Simulation summary

At the PBEsol on HSE06 geometries level, Zr on Hf's site next to interstitial Cu in monoclinic HfO2 (P21/c) (charge +2, spin 1/2, about C1 symmetry, nucleus: Hf with 7 O at 2.04 to 2.23 Å and 1 Cu at 2.55 Å, 2.55 Å from the atom with the most spin, the higher in isotropic coupling's size of 2 such) shows a spin-up minus spin-down electron count in the atom's Voronoi cell of -0.005 electrons.